With r2SCAN meta-GGA, we obtain for tetragonal Ti3CrCo2 (space group P4/mmm) a Ti 3d projected DOS at the Fermi level (states/eV per Ti atom) of 0.63, a Cr 3d projected DOS at the Fermi level (states/eV per Cr atom) of 0.55 and a Co 3d projected DOS at the Fermi level (states/eV per Co atom) of 0.22.
Calculations on tetragonal Hf2ZrInN (space group P4/mmm) with r2SCAN meta-GGA yield a Hf 5d projected DOS at the Fermi level (states/eV per Hf atom) of 0.61, a Zr 4d projected DOS at the Fermi level (states/eV per Zr atom) of 0.51, an In 5s projected DOS at the Fermi level (states/eV per In atom) of 0.015, an In 5p projected DOS at the Fermi level (states/eV per In atom) of 0.13 and a N 2p projected DOS at the Fermi level (states/eV per N atom) of 0.058.
With r2SCAN meta-GGA, we obtain for Sc3Cu4Ga4 (space group Immm) a Sc 3d projected DOS at the Fermi level (states/eV per Sc atom) of 1.04, a Cu 3d projected DOS at the Fermi level (states/eV per Cu atom) of 0.19, a Ga 4s projected DOS at the Fermi level (states/eV per Ga atom) of 0.033 and a Ga 4p projected DOS at the Fermi level (states/eV per Ga atom) of 0.68.
Calculations on tetragonal Mn3Ni12Ag (space group P4/mmm) with r2SCAN meta-GGA yield a Mn 3d projected DOS at the Fermi level (states/eV per Mn atom) of 0.21, a Ni 3d projected DOS at the Fermi level (states/eV per Ni atom) of 0.61 and an Ag 4d projected DOS at the Fermi level (states/eV per Ag atom) of 0.18.
With r2SCAN meta-GGA, we obtain for Ca4AuGa (space group C2/c) a Ca 3d projected DOS at the Fermi level (states/eV per Ca atom) of 0.50, an Au 5d projected DOS at the Fermi level (states/eV per Au atom) of 0.035, a Ga 4s projected DOS at the Fermi level (states/eV per Ga atom) of 0.028 and a Ga 4p projected DOS at the Fermi level (states/eV per Ga atom) of 0.91.
Calculations on La6In2Sb (space group P-62m) with r2SCAN meta-GGA yield a La 5d projected DOS at the Fermi level (states/eV per La atom) of 0.81, a La 4f projected DOS at the Fermi level (states/eV per La atom) of 0.087, an In 5s projected DOS at the Fermi level (states/eV per In atom) of 0.019, an In 5p projected DOS at the Fermi level (states/eV per In atom) of 0.60, a Sb 5s projected DOS at the Fermi level (states/eV per Sb atom) of 0.023 and a Sb 5p projected DOS at the Fermi level (states/eV per Sb atom) of 0.14.
Calculations on monoclinic Sr6Sb2N (space group P2_1/c) with r2SCAN+rVV10 yield a Sr 4d projected DOS at the Fermi level (states/eV per Sr atom) of 0.53, a Sb 5s projected DOS at the Fermi level (states/eV per Sb atom) of 0.030, a Sb 5p projected DOS at the Fermi level (states/eV per Sb atom) of 0.069 and a N 2p projected DOS at the Fermi level (states/eV per N atom) of 0.099.
With r2SCAN meta-GGA, we obtain for tetragonal MnRh6Pd (space group P4/mmm) a Mn 3d projected DOS at the Fermi level (states/eV per Mn atom) of 0.77, a Rh 4d projected DOS at the Fermi level (states/eV per Rh atom) of 1.55 and a Pd 4d projected DOS at the Fermi level (states/eV per Pd atom) of 0.90.
With r2SCAN meta-GGA, we obtain for monoclinic Sr2PtAu (space group P2_1/m) a Sr 4d projected DOS at the Fermi level (states/eV per Sr atom) of 0.37, a Pt 5d projected DOS at the Fermi level (states/eV per Pt atom) of 0.11 and an Au 5d projected DOS at the Fermi level (states/eV per Au atom) of 0.031.
Calculations on BaCa3Pd8 (space group P3m1) with r2SCAN meta-GGA yield a Ba 5d projected DOS at the Fermi level (states/eV per Ba atom) of 0.19, a Ca 3d projected DOS at the Fermi level (states/eV per Ca atom) of 0.11 and a Pd 4d projected DOS at the Fermi level (states/eV per Pd atom) of 0.20.
Calculations on orthorhombic Y3SiO (space group Pnma) with r2SCAN meta-GGA yield an Y 4d projected DOS at the Fermi level (states/eV per Y atom) of 0.40, a Si 3p projected DOS at the Fermi level (states/eV per Si atom) of 0.10 and an O 2p projected DOS at the Fermi level (states/eV per O atom) of 0.028.
Calculations on orthorhombic CuSn (space group Pnma) with r2SCAN meta-GGA yield a Cu 3d projected DOS at the Fermi level (states/eV per Cu atom) of 0.079, a Sn 5s projected DOS at the Fermi level (states/eV per Sn atom) of 0.084 and a Sn 5p projected DOS at the Fermi level (states/eV per Sn atom) of 0.35.
With r2SCAN meta-GGA, we obtain for monoclinic Zr2V4Si3C3 (space group C2/c) a Zr 4d projected DOS at the Fermi level (states/eV per Zr atom) of 0.56, a V 3d projected DOS at the Fermi level (states/eV per V atom) of 1.37, a Si 3p projected DOS at the Fermi level (states/eV per Si atom) of 0.13 and a C 2p projected DOS at the Fermi level (states/eV per C atom) of 0.092.
Calculations on tetragonal CoNiPt2 (space group P4/mmm) with r2SCAN meta-GGA yield a Co 3d projected DOS at the Fermi level (states/eV per Co atom) of 0.82, a Ni 3d projected DOS at the Fermi level (states/eV per Ni atom) of 0.86 and a Pt 5d projected DOS at the Fermi level (states/eV per Pt atom) of 0.43.
With r2SCAN meta-GGA, we obtain for La2RhPd (space group C2/m) a La 5d projected DOS at the Fermi level (states/eV per La atom) of 0.75, a La 4f projected DOS at the Fermi level (states/eV per La atom) of 0.071, a Rh 4d projected DOS at the Fermi level (states/eV per Rh atom) of 0.16 and a Pd 4d projected DOS at the Fermi level (states/eV per Pd atom) of 0.085.
Calculations on tetragonal La2PtAg (space group P4/mmm) with r2SCAN meta-GGA yield a La 5d projected DOS at the Fermi level (states/eV per La atom) of 1.24, a La 4f projected DOS at the Fermi level (states/eV per La atom) of 0.15, a Pt 5d projected DOS at the Fermi level (states/eV per Pt atom) of 0.28 and an Ag 4d projected DOS at the Fermi level (states/eV per Ag atom) of 0.082.
Calculations on orthorhombic YNiGa2 (space group Cmmm) with r2SCAN meta-GGA yield an Y 4d projected DOS at the Fermi level (states/eV per Y atom) of 0.61, a Ni 3d projected DOS at the Fermi level (states/eV per Ni atom) of 0.45, a Ga 4s projected DOS at the Fermi level (states/eV per Ga atom) of 0.018 and a Ga 4p projected DOS at the Fermi level (states/eV per Ga atom) of 0.32.
With r2SCAN meta-GGA, we obtain for orthorhombic Sr2Pd5Si3 (space group Ibam) a Sr 4d projected DOS at the Fermi level (states/eV per Sr atom) of 0.35, a Pd 4d projected DOS at the Fermi level (states/eV per Pd atom) of 0.24 and a Si 3p projected DOS at the Fermi level (states/eV per Si atom) of 0.53.
Calculations on orthorhombic BaC8 (space group Fddd) with r2SCAN meta-GGA yield a Ba 5d projected DOS at the Fermi level (states/eV per Ba atom) of 0.35 and a C 2p projected DOS at the Fermi level (states/eV per C atom) of 0.14.
Calculations on NbPd9Bi2 (space group P4/mmm) with r2SCAN meta-GGA yield a Nb 4d projected DOS at the Fermi level (states/eV per Nb atom) of 0.84, a Pd 4d projected DOS at the Fermi level (states/eV per Pd atom) of 0.38, a Bi 6s projected DOS at the Fermi level (states/eV per Bi atom) of 0.052 and a Bi 6p projected DOS at the Fermi level (states/eV per Bi atom) of 0.87.
Calculations on rhombohedral K3U3GeS8 (space group R-3m) with r2SCAN+rVV10 yield a U 6d projected DOS at the Fermi level (states/eV per U atom) of 0.16, a U 5f projected DOS at the Fermi level (states/eV per U atom) of 0.90, a Ge 4s projected DOS at the Fermi level (states/eV per Ge atom) of 0.00, a Ge 4p projected DOS at the Fermi level (states/eV per Ge atom) of 0.003 and a S 3p projected DOS at the Fermi level (states/eV per S atom) of 0.042.
Calculations on Pd9Au2Sb (space group P4/mmm) with r2SCAN meta-GGA yield a Pd 4d projected DOS at the Fermi level (states/eV per Pd atom) of 0.85, an Au 5d projected DOS at the Fermi level (states/eV per Au atom) of 0.16, a Sb 5s projected DOS at the Fermi level (states/eV per Sb atom) of 0.14 and a Sb 5p projected DOS at the Fermi level (states/eV per Sb atom) of 0.27.
With r2SCAN meta-GGA, we obtain for hexagonal YbCd2 (space group P6_3/mmc) an Yb 5d projected DOS at the Fermi level (states/eV per Yb atom) of 0.65, an Yb 4f projected DOS at the Fermi level (states/eV per Yb atom) of 0.92 and a Cd 4d projected DOS at the Fermi level (states/eV per Cd atom) of 0.007.
Calculations on monoclinic Nb2VC2 (space group C2/m) with r2SCAN meta-GGA yield a Nb 4d projected DOS at the Fermi level (states/eV per Nb atom) of 0.46, a V 3d projected DOS at the Fermi level (states/eV per V atom) of 0.92 and a C 2p projected DOS at the Fermi level (states/eV per C atom) of 0.077.
With r2SCAN+rVV10, we obtain for orthorhombic FeTaTe4 (space group Pmn2_1) a Fe 3d projected DOS at the Fermi level (states/eV per Fe atom) of 0.38, a Ta 5d projected DOS at the Fermi level (states/eV per Ta atom) of 0.35, a Te 5s projected DOS at the Fermi level (states/eV per Te atom) of 0.008 and a Te 5p projected DOS at the Fermi level (states/eV per Te atom) of 0.23.
Calculations on orthorhombic Y4Ru3Pt (space group Pmmm) with r2SCAN meta-GGA yield an Y 4d projected DOS at the Fermi level (states/eV per Y atom) of 0.34, a Ru 4d projected DOS at the Fermi level (states/eV per Ru atom) of 0.46 and a Pt 5d projected DOS at the Fermi level (states/eV per Pt atom) of 0.12.
Calculations on rhombohedral MnPt4Al3 (space group R-3m) with r2SCAN meta-GGA yield a Mn 3d projected DOS at the Fermi level (states/eV per Mn atom) of 0.26, a Pt 5d projected DOS at the Fermi level (states/eV per Pt atom) of 0.22 and an Al 3p projected DOS at the Fermi level (states/eV per Al atom) of 0.21.
Calculations on tetragonal ZrNi15Sb4 (space group P4/mmm) with r2SCAN meta-GGA yield a Zr 4d projected DOS at the Fermi level (states/eV per Zr atom) of 0.29, a Ni 3d projected DOS at the Fermi level (states/eV per Ni atom) of 0.79, a Sb 5s projected DOS at the Fermi level (states/eV per Sb atom) of 0.019 and a Sb 5p projected DOS at the Fermi level (states/eV per Sb atom) of 0.58.
Calculations on rhombohedral V3Fe2Al2 (space group R-3m) with r2SCAN meta-GGA yield a V 3d projected DOS at the Fermi level (states/eV per V atom) of 0.46, a Fe 3d projected DOS at the Fermi level (states/eV per Fe atom) of 0.54 and an Al 3p projected DOS at the Fermi level (states/eV per Al atom) of 0.17.
With r2SCAN meta-GGA, we obtain for monoclinic Y4ScS7 (space group Cm) an Y 4d projected DOS at the Fermi level (states/eV per Y atom) of 0.21, a Sc 3d projected DOS at the Fermi level (states/eV per Sc atom) of 0.37 and a S 3p projected DOS at the Fermi level (states/eV per S atom) of 0.020.
With r2SCAN meta-GGA, we obtain for orthorhombic HfIrAl (space group Pnma) a Hf 5d projected DOS at the Fermi level (states/eV per Hf atom) of 0.58, an Ir 5d projected DOS at the Fermi level (states/eV per Ir atom) of 0.26 and an Al 3p projected DOS at the Fermi level (states/eV per Al atom) of 0.30.
With r2SCAN meta-GGA, we obtain for Li2PtIn (space group F-43m) a Pt 5d projected DOS at the Fermi level (states/eV per Pt atom) of 0.29, an In 5s projected DOS at the Fermi level (states/eV per In atom) of 0.070 and an In 5p projected DOS at the Fermi level (states/eV per In atom) of 0.75.